Calculated properties

We ran SevenNet-0 (machine-learned potential) on a neutral vacancy on the platinum sublattice in ScPtPdZn [I-4m2] (32-atom supercell, elemental reference states) and found that its E_f is 2.25 eV.
We ran DFT (r2SCAN) on a neutral vacancy on the nitrogen sublattice (site 2 of 3) in Ti3Hf2C2N3 [Imm2] (50-atom supercell, elemental reference states) and found that its E_f is 2.95 eV.
We ran BEEF-vdW on neutral antisite copper on the aluminum sublattice (site 1 of 7) in Pt4CuAl7 [R3m] (48-atom supercell, elemental reference states) (remark: doubtful: it includes the strain energy of another functional's geometry) and found that its E_f is 1.23 eV.
When a neutral vacancy on the barium sublattice in BaMg2AgGa [I4mm] (25-atom supercell, elemental reference states) is calculated with r²SCAN+D3(BJ)-ATM, the E_f is 2.97 eV.
When neutral antisite zinc on the germanium sublattice in Mn6ZnGeN2 [P4/mmm] (40-atom supercell, elemental reference states) is calculated with DFT (r2SCAN), the E_f is -0.52 eV.
We ran r²SCAN+D4 on neutral antisite selenium on the silicon sublattice in Na2BaSiSe4 [I-42m] (32-atom supercell, elemental reference states) and found that its E_f is 3.43 eV.
When a neutral Ca-on-Al antisite in Ca2PtAl3 [R-3m] (24-atom cell, from the pure elements) is calculated with optB86b-vdW (remark: doubtful: it includes the strain energy of another functional's geometry), the E_f is 1.67 eV.
When a neutral vacancy on the zirconium sublattice in ZrAuGe2 [P4/mmm] (32-atom supercell, elemental reference states) is calculated with MACE-MPA-0 (machine-learned potential), the E_f is 2.18 eV.